The (010) surface of Ag2ZnSiSeS3 (Cm) was studied in the study of adsorption in HSE06+D4 (starting from r2SCAN's structures), where its ΔE_ads(CO) at the HSE06-D4 level equals -0.54 eV.
Within RPBE, the (0001) surface of Hf3Ti2Ge3 (P63/mcm, hexagonal) is found to have an E_ad of H using RPBE of -1.33 eV, an E_ad of Cl using RPBE of -2.41 eV and a ΔE_H* − ΔE_Cl* (RPBE) of 1.08 eV.
Within DFT (r2SCAN), the (310) surface of sodalite-type Sr4Al6O12S (remark: may be polar) is found to have a surface energy γ of 1.4 J/m2.
Within DFT (r2SCAN), the (110) surface of Tl2Ir2O7 pyrochlore is found to have a surface energy γ of 1.4 J/m2.
Within DFT (r2SCAN), the (102) surface of TiTaN (P2/m) is found to have a surface energy γ of 2.5 J/m2.
ScTi9N9 (P-1, triclinic) was studied in DFT-PBEsol, where its ρ equals 5.30 g cm⁻³, its ΔE vs. competing phases equals 18 meV per atom and its electronic density of states at the Fermi level N(E_F) equals 0.39 per eV per atom.
Within r2SCAN+rVV10, Ta2MoSeS5 (Cm, monoclinic) is found to have a net magnetization of 0.0 μ_B/atom.
Within DFT (r2SCAN), CuPt-ordered Ga0.5Al0.5As (R3m, rhombohedral) is found to have a net magnetization of 0.0 μ_B/atom.
The (103) surface of TiPd2Al3 (P4/mmm) was studied in the study of adsorption in HSE06+D4 (starting from r2SCAN's structures), where its adsorption energy of chlorine from HSE06 with the D4 dispersion correction equals -2.38 eV.
C16 Zr2Ni (I4/mcm) was studied in r2SCAN+rVV10, where its K_0 equals 126 GPa. When Zr2Ni (I4/mcm) is measured, the bulk modulus is 119 GPa (CuAl2 type (C16), extrapolated to 0 K).
Within DFT (r2SCAN), the (11-2) surface of Na4CuO3 (Cc, monoclinic) (remark: may be polar) is found to have a surface energy γ of 0.6 J/m2.
Within hybrid DFT (HSE06), Pb3Ti2O7 (I4/mmm, tetragonal) is found to have a calculated band gap of 2.6 eV.
Within DFT (r2SCAN), the (20-1) surface of Hf2CoGe2 (C2/m, monoclinic) (spin polarization neglected) is found to have a surface energy γ of 1.6 J/m2.
schiavinatoite (NbBO4) was studied in DD-RSH-CAM with spin-orbit coupling, where its calculated DD-RSH-CAM direct–fundamental gap difference E_g,dir − E_g equals 0.03 eV.
CaGeO3 (I41/a) was studied in hybrid DFT (HSE06), where its calculated band gap equals 4.6 eV.
Within r2SCAN+rVV10, GaSiO3 (P21) is found to have a net magnetization of 0.0 μ_B/atom.
The (101) surface of SbXe8I7F56 (I4, tetragonal) was studied in r2SCAN+rVV10, where its surface energy γ equals 0.1 J/m2.
Within DFT (r2SCAN), Ti4SiN2 (Cmcm, orthorhombic) is found to have a shear modulus μ of 118 GPa and a modulus of elasticity in tension of 297 GPa.
Within r2SCAN, with faces that a learned potential relaxed and DFT didn't, AgZn2BO4 (I-42m, tetragonal) is found to have a 5 nm particle formation energy from slabs optimized with a machine learning potential rather than DFT of -1.535 eV per atom.
Within r2SCAN+rVV10, Na5YO4 (Pmmn) is found to have a mean atomic volume of 16 Å³/atom.
Within r2SCAN, harmonic, Hf5Ge4 (Pnma, orthorhombic) is found to have a minimum optical phonon frequency at q = 0 (r2SCAN, imaginary given as negative) of 43 1/cm, a max. phonon frequency at q = 0 (r2SCAN, without NAC) of 264 1/cm, a lowest cell-doubling phonon frequency (r2SCAN, negative if imaginary) of 27 1/cm, a frequency of the leading phonon instability in r²SCAN (negative, 0 if no mode is unstable) of 0 1/cm, a highest frequency in the r²SCAN phonon dispersion of 264 1/cm and a centre of gravity of the r²SCAN vibrational density of states of 152 1/cm.
GaRu2O6 (P321, trigonal) was studied in DFT (r2SCAN), where its enthalpy of formation equals -1.3 eV per atom.
An aluminum interstitial in Sr2GeO4 (Pna21, orthorhombic) was studied in r2SCAN, against HSE06's band edges, where its donor depth below E_c equals 1.22 eV, its defect acceptor level above the valence band edge equals 4.25 eV and its energy separation between the deepest defect level and the nearest band edge equals 2.24 eV.
Within r2SCAN+rVV10, Rb3In2Sb3 (Cmcm, orthorhombic) is found to have an enthalpy of formation of -0.5 eV per atom.
Within r2SCAN+U, BaCu2V2O8 (I-42d, tetragonal) is found to have a K_0 of 66 GPa.
Within DFT (r2SCAN), rock-salt HfN (spin polarization neglected) is found to have a ρ of 13.80 g cm⁻³, an energy of cohesion of 7.45 eV per atom and an electronic density of states at the Fermi level N(E_F) of 0.298 per eV per atom. Measurements on HfN (Fm-3m) find a density of 14 g/cm³ (theoretical density). Measurements on HfN (NaCl type, Fm-3m) find a cohesive energy of 8.03 eV per atom.
Within the study of a defect (r2SCAN, against HSE06's band edges), gold on the silver site in Ag2CdSiS4 (I-42m, tetragonal) is found to have a defect formation energy (DFE) with E_F at the center of the band gap, under defect-favoring growth conditions of 0.45 eV.
Ga4GeSb2Te (I-42m, tetragonal) was studied in DFT (r2SCAN), where its mean atomic volume equals 28 Å³/atom.
ordered Mg0.5Zn0.5S (Pmn21, orthorhombic) was studied in r2SCAN+rVV10, where its enthalpy of formation equals -1.3 eV per atom.
Within DFT (r2SCAN), Ag2S (Cmcm, orthorhombic) is found to have a ρ of 6.73 g cm⁻³, a ΔE vs. competing phases of -46 meV per atom and an energy of cohesion of 3.01 eV per atom. Measurements on Ag2S (P21/c) find a cohesive energy of 3.03 eV per atom (heats of formation). Measurements on Ag2S (phase not stated) find a density of 7 g/cm³ (acanthite or argentite, not distinguished).
Li2ScIn2 (I4/mmm, tetragonal) was studied in DFT (r2SCAN), where its shear modulus μ equals 32 GPa and its modulus of elasticity in tension equals 76 GPa.
Within r2SCAN+rVV10, the (103) surface of La3PtSn (Pnma, orthorhombic) is found to have a surface energy γ of 1.0 J/m2.